First-principles data

NpO2 [Fm-3m, no. 225] was studied in r2SCAN, where its magnetic moment equals 1.00 μ_B/atom.